{"formula": "Ga-doped Cu", "xc": "r2SCAN meta-GGA", "change in stacking fault energy per unit solute concentration [mJ/m² per at.%]": -4.34, "stacking fault energy of the pure metal [mJ/m²]": 51.1, "solute relaxation volume [Å3]": 2.93}
{"formula": "Ti in Cu", "xc": "r2SCAN meta-GGA", "change in stacking fault energy per unit solute concentration [mJ/m² per at.%]": 0.781, "stacking fault energy of the pure metal [mJ/m²]": 51.1, "solute relaxation volume [Å3]": 5.16}
{"formula": "Rh-doped Cu", "xc": "r2SCAN meta-GGA", "change in stacking fault energy per unit solute concentration [mJ/m² per at.%]": 2.22, "stacking fault energy of the pure metal [mJ/m²]": 51.1, "solute relaxation volume [Å3]": 2.98}
{"formula": "W in Cu", "xc": "r2SCAN meta-GGA", "change in stacking fault energy per unit solute concentration [mJ/m² per at.%]": -0.229, "stacking fault energy of the pure metal [mJ/m²]": 51.1, "solute relaxation volume [Å3]": 5.81}